{"compound": "monoclinic Br11Hg5Rb", "space_group": "C2/m", "method": "r2SCAN+rVV10", "calculated energy gap [eV]": 2.47}
{"compound": "orthorhombic FeV2W", "space_group": "Pmma", "method": "r2SCAN meta-GGA", "calculated energy gap [eV]": 0.00}
{"compound": "orthorhombic ordered RbNa0.5Li0.5Te", "space_group": "Ibam", "method": "HSE06 hybrid DFT", "calculated energy gap [eV]": 2.98}
{"compound": "triclinic C12H9NO3S2", "space_group": "P-1", "method": "HSE06 hybrid DFT", "calculated energy gap [eV]": 2.77}
{"compound": "ZnGa2S4", "space_group": "I-42m", "method": "HSE06 hybrid DFT", "calculated energy gap [eV]": 3.13}
{"compound": "orthorhombic CuO5Se2", "space_group": "Pbcn", "method": "r2SCAN meta-GGA", "calculated energy gap [eV]": 0.91}
{"compound": "trigonal AtO6RhSr", "space_group": "P312", "method": "HSE06 hybrid DFT", "calculated energy gap [eV]": 1.47}
{"compound": "UOs3B2", "space_group": "P6/mmm", "method": "r2SCAN meta-GGA", "calculated energy gap [eV]": 0.00}
{"compound": "triclinic C14H11NO2", "space_group": "P-1", "method": "HSE06 hybrid DFT", "calculated energy gap [eV]": 3.43}
{"compound": "Cr5Se6", "space_group": "P-31c", "method": "HSE06 hybrid DFT", "calculated energy gap [eV]": 0.00}
{"compound": "rhombohedral CCr2Ge", "space_group": "R-3m", "method": "r2SCAN meta-GGA", "calculated energy gap [eV]": 0.00, "measured": "CCr2Ge (Cr2AlC type, P63/mmc): band gap = 0 eV (a metal, no gap)"}
{"compound": "LiTlZnBr4", "space_group": "P21/m", "method": "r2SCAN+rVV10", "calculated energy gap [eV]": 4.02}
{"compound": "rhombohedral Li8NpTe6", "space_group": "R-3", "method": "HSE06 hybrid DFT", "calculated energy gap [eV]": 1.64}
{"compound": "monoclinic C16H12N2", "space_group": "P2_1/c", "method": "HSE06 hybrid DFT", "calculated energy gap [eV]": 4.48}
{"compound": "rhombohedral K3Nd3S8U", "space_group": "R-3m", "method": "HSE06 hybrid DFT", "remark": "4f levels left out", "calculated energy gap [eV]": 2.59}
{"compound": "monoclinic CoTe4Ti2", "space_group": "C2/m", "method": "r2SCAN meta-GGA", "calculated energy gap [eV]": 0.00}
{"compound": "monoclinic CaEu3O12V4", "space_group": "Pm", "method": "HSE06 hybrid DFT", "calculated energy gap [eV]": 0.00}
{"compound": "trigonal LaMgP2Pd2", "space_group": "P-3m1", "method": "r2SCAN meta-GGA", "calculated energy gap [eV]": 0.00}
{"compound": "orthorhombic AlMg3Sn2", "space_group": "Cmmm", "method": "r2SCAN meta-GGA", "calculated energy gap [eV]": 0.00}
{"compound": "Ba3Al2As4", "space_group": "Pnma", "method": "HSE06 hybrid DFT", "calculated energy gap [eV]": 1.75}
{"compound": "monoclinic BaFeNi3O8", "space_group": "C2/m", "method": "r2SCAN+U", "calculated energy gap [eV]": 0.80}
{"compound": "Cs3Tm11Te18", "space_group": "C2/m", "method": "HSE06 hybrid DFT", "remark": "4f levels left out", "calculated energy gap [eV]": 1.47}
{"compound": "KNa2LiBr4", "space_group": "Cmcm", "method": "HSE06 hybrid DFT", "calculated energy gap [eV]": 5.51}
{"compound": "Cd(HSO4)2", "space_group": "P21/c", "method": "r2SCAN+rVV10", "calculated energy gap [eV]": 5.14}
{"compound": "tetragonal AgI2Tl", "space_group": "I4/mcm", "method": "GW (G0W0 from r2SCAN)", "calculated energy gap [eV]": 2.71}
{"compound": "BaLaCuTeSeS", "space_group": "Pnma", "method": "HSE06 hybrid DFT", "calculated energy gap [eV]": 1.56}
{"compound": "monoclinic B5MgO10Y", "space_group": "P2_1/c", "method": "HSE06 hybrid DFT", "calculated energy gap [eV]": 7.96}
{"compound": "trigonal F6GaNaZn", "space_group": "P-31c", "method": "HSE06 hybrid DFT", "calculated energy gap [eV]": 7.52}
{"compound": "monoclinic Ir7Si4Zr3", "space_group": "C2/m", "method": "r2SCAN meta-GGA", "calculated energy gap [eV]": 0.00}
{"compound": "CdIrTeO6", "space_group": "P-31c", "method": "HSE06 hybrid DFT", "calculated energy gap [eV]": 1.48}
{"compound": "orthorhombic In2O5Sn", "space_group": "Pnma", "method": "r2SCAN meta-GGA", "calculated energy gap [eV]": 1.60}
{"compound": "tetragonal CrRuTi2", "space_group": "P4/mmm", "method": "r2SCAN meta-GGA", "calculated energy gap [eV]": 0.00}